Crystal	Symmetry	Functional	Remark	Mixing energy relative to InAs and GaAs in the P42/mnm structure [meV atom⁻¹]
orthorhombic ordered In0.5Ga0.5As	Cmmm	B1WC	doubtful: it includes the strain energy of another functional's geometry	11.42
orthorhombic ordered In0.25Ga0.75As	Amm2	HSE06	doubtful: it includes the strain energy of another functional's geometry	18.93